Calculated properties

formula; space group; system; method; remark; result
IrSi; Pnma; Os on Ir's site; r2SCAN; -; "partial charge on osmium from Bader analysis -0.97 e; magnetic moment on the Os atom 0 μB; V_rel -0.3 Å^3; minimum Os-Si distance 2.44 Å; minimum Os-Ir distance 2.85 Å"
interstitial H in amorphous In-Ga-Mg oxide (In:Ga:Mg = 1:1:1); -; 154-atom sample no. 2; r2SCAN; "a learned potential made the glass; not checked against measurements; the RPA puts such levels lower in energy"; "energy below the CB edge at which the formation energies of the most stable +1 site and the most stable -1 site cross (hydride only for charge -1) -0.59 eV; depth of the thermodynamic transition level ε(+1/-1) below the CBM, using the most stable site for each charge -0.27 eV"
In2O3 in the amorphous state; -; "O atom (neighbours In at 2.07 Å (which has 5 O), In at 2.12 Å (6 O), In at 2.15 Å (6 O); 2.21 Å from the defect) at an O vacancy (charge +2; the missing O was bonded to 3 In; nearest metals In at 2.0 Å, In at 2.1 Å, In at 2.2 Å, In at 3.4 Å and In at 3.6 Å), broadening of 1 eV, energy axis shifted so the ZnO peak matches experiment"; LAK with a full core hole on r2SCAN geometries; "not checked against measurements; a learned potential made the glass"; "O K-edge XANES peak height (absolute cross section, peak 1 of 3) 1.08 Mb; O K-edge XAS peak cross-section (peak 2 of 3) 0.82 Mb; oxygen K-edge X-ray absorption cross section at peak 3 of 3 0.45 Mb"
hydroxylated (101) face of α-cristobalite SiO2 with 4.9 OH nm⁻² present as single silanols; -; band of the O-H stretch of weakly hydrogen-bonded OH bonded to Si (one mode per cell) at the reacting site after the step O-H* + Si(nPr)(OMe)3 → O-Si(OMe)3* + C3H8, 1.6 nm² surface cell; r2SCAN+rVV10; the product may have lower forms; "average bond length for the stretching mode 0.967 Å; Cartesian interatomic force constant along the bond 47.7 eV/Å²; HB length (H...O) 2.39 Å"
a regular Si-Si bond with added H near the interface of SiO2 on Si0.75Ge0.25(001) strained to Si; -; 1.5 Å into the Si0.75Ge0.25 from interface 1; HISS; "one site in one model; the passivant doesn't stay bonded at the defect; the defect moves or rebonds away from this site; not checked against measurements"; "energy required to remove the H atom to a free neutral atom at fixed defect charge 0 2.00 eV; energy cost of removing the bound H as a free atom with the Fermi energy at the valence band edge Ev of Si0.75Ge0.25 2.17 eV; hydrogen binding energy referenced to the isolated atom (Fermi energy at the center of the Si0.75Ge0.25 bandgap, positive if favorable) 2.00 eV; binding energy relative to an isolated H atom with the Fermi level at the conduction band minimum of Si0.75Ge0.25 (positive = bound) 2.10 eV"
amorphous 1:2:1 indium-gallium-zinc oxide; -; O atom (bonded to 2 In, 1 Ga and 1 Zn at 1.85 to 2.39 Å), defect-free, melt-quenched sample 5; HSE06 on r2SCAN geometries; "such values missed their lab check; a learned potential made the glass"; electric quadrupole coupling constant C_Q of the O-17 nucleus 4.17 MHz
the reaction SiHBr2* → SiBr2* + H* on Si-terminated HfSi(210) (axes b < c < a); -; -; RPBE//rev-vdW-DF2; not checked against measurements; surface reaction energy ΔE, each adsorbate in its own cell 0.25 eV
gas-phase dissociation Ni(vtms)(CO)3 → Ni(vtms)(CO)2 + CO; -; vtms: vinyltrimethylsilane; r2SCAN-D4//ωB97X-D3(BJ); not checked against measurements; D_0 0.94 eV
amorphous 2:1:1 indium-gallium-zinc oxide; -; O atom (neighbours In at 2.04 Å (which has 4 O), Zn at 2.07 Å (4 O), In at 2.10 Å (6 O), In at 2.11 Å (6 O)), pristine, quenched model 7, 1 eV broadening, energies calibrated against the measured ZnO peak; r2SCAN with half a core hole; "such values missed their lab check; a learned potential made the glass"; "rising-edge energy at 0.25 Mb in the O K-edge absorption spectrum 531.56 eV; O K-edge XAS intensity-weighted average energy (IWAE, 528–548 eV) 538.84 eV; O K-edge XAS peak position (1st of 3 peaks) 533.1 eV; absorption peak position E_peak at the O K edge (peak 2 of 3) 536.6 eV; hν at O K-edge XAS peak 3 of 3 546.6 eV"
a-HfO2 with each replaced O exchanged for 2 Cl, 0.8 per nm², starting from the bare surface; -; recoil ejection of Cl from the surface, Cl bonded to 2 Hf atoms of the slab and 0.44 Å lower than the highest atom, initial velocity along the outward normal, 1.19 nm² supercell, T = 0 K; HSE06 on r2SCAN geometries; "not checked against measurements; a learned potential made the glass"; energy to remove a neutral Cl atom to infinity without relaxation 5.67 eV
lanthanum-doped ZrO2, antipolar orthorhombic phase (Pbca), 6.25% of cation sites doped, 1.56% of oxygen sites vacant as compensation; -; in-plane cell vectors of the polar phase's (111) plane scaled by 0% biaxial strain, own orientation of lowest energy, one special quasi-random Zr30La2O63 cell; HSE06 on r2SCAN+rVV10 geometries; not checked against measurements; energy relative to the polar orthorhombic Pca2_1 film -0.2 meV per formula unit
Ru; P63/mmc; cleavage through a sheet of Cd on Ru sites in the (0001) plane, 3.95 Cd per nm² or 1 per 4 primitive cells of the plane, neutral cell, cut between atomic planes 2.13 Å apart, with Cd in the crystal before cleaving; r2SCAN; r2SCAN probably overstates the clean faces' magnetism; "partial charge on cadmium from Bader analysis 0.30 e; minimum Cd-Ru distance 2.704 Å; dilation normal to the plane of the sheet 0.09 Å"
wolfram (W); Im-3m; Nb randomly substituted for W, 6.0 defects per 100 lattice sites, static lattice, directionally averaged; PBEsol + Kubo-Greenwood; "the extrapolation to zero broadening is over 20% unsure; spin-orbit coupling, which is left out, would probably raise it"; "residual (zero-temperature) resistivity 1.5 μΩ·cm; ρ_res/c (c = defect concentration) 0.25 μΩ cm per % of sites"
4H-carborundum; P63mc; Ge_Si–B_C center, 4H polytype, charge 0, spin 1/2, on the hexagonal site of Si and the quasi-cubic site of C, about C1 symmetry, nucleus: C with 4 Si at 1.89 Å, 6.2 Å from the atom with the most spin; PBEsol on HSE06 geometries; -; "carbon-13 contact hyperfine coupling 3.74 MHz; dipolar ¹³C hyperfine coupling constant T (A∥ = a_iso + 2T) 6.45 MHz; local spin population from Voronoi analysis 0.057 electrons"
monoclinic HfO2, space group P21/c, with Sc on 6.25% and P on 6.25% of cation sites; -; σ = 0, single SQS configuration, Hf28Sc2P2O64; r2SCAN+rVV10; -; "effective coordination of Sc atoms 5.6; average length of bonds to Sc 2.098 Å; effective coordination of Hf atoms 6.5; average length of bonds to Hf 2.116 Å; effective coordination of P atoms 4.0; average length of bonds to P 1.555 Å"
orthorhombic Hf0.5Zr0.5O2(100) on amorphous SiO2; -; "Zr atom (bonded to 6 O at 1.97 to 2.48 Å; 2.2 Å from the defect's centre; 1.5 Å into the orthorhombic Hf0.5Zr0.5O2 from the interface) at an O vacancy with added 2 H (charge +4; 0.7 Å into the amorphous SiO2 from the interface) in a stack"; r2SCAN ΔSCF on HSE06 geometries; "atoms' shifts narrowly missed their lab check; one small model of the interface; the alloy is an ordered stand-in; the passivant doesn't stay bonded at the defect; a final state kept from drawing electrons into an empty level"; ΔBE Zr 3d vs. the mean reference line in pristine orthorhombic Hf0.5Zr0.5O2 1.50 eV
sulfur-doped InSb (F-43m) with a dopant concentration of 2.3×10²⁰ atoms/cm³ (1.56% of the antimony replaced); -; without spin-orbit coupling, r2SCAN+rVV10 cell size and shape kept as before doping, periodically spaced neutral dopants; r2SCAN; not checked against measurements; number of conduction-band electrons per donor 1
shorted Hf0.5Zr0.5O2-based FeCAP (Pca21 phase, (111) orientation) with Pt(111) electrodes; -; film thickness 8 cation planes, chemically ordered alloy, face-centered cubic platinum strained in-plane to match the film, atomically sharp interfaces, single-domain state, P measured from cubic fluorite; r2SCAN+rVV10; "the same calculation in HSE06 missed its lab check; an electrode reconstructed"; "n-type SBH (polarization away from the interface) 2.42 eV; electron barrier Φe at the interface with positive bound polarization charge 2.40 eV; hole barrier Φh at the interface with negative bound polarization charge 2.16 eV; EF − EV at the interface that the polarisation points towards 2.19 eV"
free-standing 2H-MoTe2 monolayer with C replacing one Te atom and a neighbouring Te atom missing from the same plane; -; -; r2SCAN+rVV10; such values missed their lab check; "ε(−/2−) − Ev 1.46 eV; Ec − ε(−/2−) -0.28 eV; Fermi-level position of the -1/-2 charge-state transition, with the vacuum level as zero -3.62 eV"
GaAl3P4; P-43m; interstitial Pt, an ordered alloy, in the growth that favours it most, with chemical potentials relative to the elements of -1.29 eV for Pt; r2SCAN with HSE06 band edges; "a lower state may be missing; the defect may not keep this charge in a larger cell; an unsure finite-size correction; not checked against measurements"; defect formation energy of the +3 charge state for EF at the valence band edge 2.65 eV
reaction Rh(acac)(cod)* → Rh(acac)* + cod* on Rh(111) precovered with 5.1 O per nm²; -; 1.57 nm² cell, acac: acetylacetonate, cod: 1,5-cyclooctadiene; harmonic transition-state theory on r2SCAN+rVV10//rev-vdW-DF2; "the same calculation in rev-vdW-DF2 missed its lab check on clean surfaces' barriers; the barrier may be far too high, as the path may not begin at the reactant's lowest pose; any barrier to entering the layer is left out; only an estimate, as no saddle converged; the slab's lower magnetic state isn't used; may be too fast, as any rise to the separated fragments isn't counted"; log10 of the reactive sticking probability at 300 °C, assuming no blocking by the layer -0.9
bare GaAs(111)B surface in its (2×2) phase; -; reaction CBr4(g) → CBr3* + Br* (dissociative adsorption) at two atoms of one trimer (bare As and bare As), 1.66 nm² supercell; HSE06-D3(BJ)//r2SCAN+rVV10; "r2SCAN+rVV10 missed its lab check on barriers; a structure isn't fully relaxed; the path was followed in a higher electronic state"; "highest minimum-to-saddle barrier 1.56 eV; ΔETS with reactants at infinite separation as reference 0.81 eV; barrier of the reverse reaction, largest rise from a local minimum to a saddle point 2.10 eV; overall activation energy, largest rise from any state to a later one 1.56 eV"
gas-phase abstraction Nb((CH3)3CN)(N(CH3)2)3 + CH3 → Nb(CH3C(CH2)(CH3)N)(N(CH3)2)3 + CH4; -; -; ωB97M-V//ωB97X-D3(BJ); this method missed its lab check on transition metals' reaction enthalpies; "ΔH of reaction at 298 K -4.6 kJ/mol; ΔGr at 1 bar and 100 °C -11.1 kJ/mol; ΔGr at 1 bar and 200 °C -12.4 kJ/mol; ΔGr at 1 bar and 300 °C -13.6 kJ/mol; ΔGr at 1 bar and 400 °C -14.8 kJ/mol"
Al-terminated NiAl(100) slab with one Mg atom substituted for Al in its uppermost atomic plane; -; -; rev-vdW-DF2; this method missed its lab check on pure metals; impurity segregation energy, E(this site) − E(same site type 5.7 Å deep) -1.17 eV
Y-alloyed layered hexagonal AlN (buckling fixed at zero) with an overall Y cation fraction of 25% and layer-by-layer dopant filling of contiguous basal planes; -; no applied stress or strain, modeled with an Al36Y12N48 cell; HSE06 on r2SCAN+rVV10 geometries; not checked against measurements; "valence band offset relative to the wurtzite phase (anion-aligned) 0.92 eV; conduction band minimum relative to that of the wurtzite phase, anion-aligned 0.04 eV"
titanium monosilicide (TiSi); Pnma; helium trapped by the silicon vacancy, He coordinated by 3 Ti; r2SCAN; -; "minimum He-Ti distance 1.87 Å; He–vacancy distance (vacancy on the nearest ideal Si site) 0.89 Å"
Si3N4/GaN (polar faces); -; "N atom (bonded to 4 Si at 1.75 to 1.93 Å; 2.1 Å from the defect's centre; 4.2 Å into the amorphous Si3N4 from the interface at the N face (000-1) of GaN) at an N vacancy (charge +1; 4.0 Å into the amorphous Si3N4 from the interface at the N face (000-1) of GaN) in a stack"; r2SCAN ΔSCF on HSE06 geometries; "atoms' shifts narrowly missed their lab check; one small model of the interface; includes this model's interface dipole"; N 1s binding energy shift referenced to the average in the interior of defect-free GaN 1.69 eV
the reaction HfH(cyclo[CCHCHCHCH])Cp(NH)Cl* → Hf(cyclo[CCHCHCHCH])Cp(NH)Cl* + H* on Hf/N-terminated HfN(100); -; -; r2SCAN+rVV10//rev-vdW-DF2; "the same calculation in rev-vdW-DF2 missed its lab check; the saddle has no imaginary mode on a rigid slab"; transition-state energy relative to the adsorbed reactant 1.01 eV
Zr in place of one Ni atom in the top plane of the Ni-terminated δ-Ni2Si(100) surface; -; axes b < a < c; BEEF-vdW on rescaled rev-vdW-DF2 geometries; "the same calculation in rev-vdW-DF2 missed its lab check on pure metals; the clean slab may be magnetic"; Zr_Ni defect formation energy (μ_Zr from solid Zr, μ_Ni from ferromagnetic bulk Ni) -0.07 eV
polar o-HfO2 with 12.5% of the cations replaced by Cr and 3.12% of the O sites left vacant as compensation; -; stress-free boundary conditions, one quasirandom Hf28Cr4O62 simulation cell, whole-cell polarization switching that swaps polar and spacer layers; LDA; not checked against measurements; "energy difference between the reversed and initial states at fixed dopant positions 38.7 meV per formula unit; switched charge density along c divided by two (Ps) 46.9 μC/cm²"
InAl3P4; P-43m; W on In's site, an ordered alloy; r2SCAN with HSE06 band edges; "spin-orbit coupling matters here, and is left out; less sure for a partly filled d or f shell; the host's gap may be too narrow"; "ε(+/0) − Ev 1.63 eV; Ec − ε(+/0) 0.77 eV; ε(0/−) − Ev 2.16 eV; Ec − ε(0/−) 0.24 eV"
amorphous In-Zn-O with In:Zn = 1:3; -; "O atom (bonded to 1 In and 3 Zn; 3.41 Å from the defect) at interstitial H (charge -1; as H on metal; nearest metals Zn at 1.6 Å, Zn at 1.9 Å, In at 2.2 Å, Zn at 3.0 Å and Zn at 3.1 Å)"; HSE06 on r2SCAN geometries; "such values missed their lab check; a learned potential made the glass; usually not the lowest form at this charge; the sign means little, as η is near 1"; electric quadrupole coupling constant C_Q of the O-17 nucleus -1.85 MHz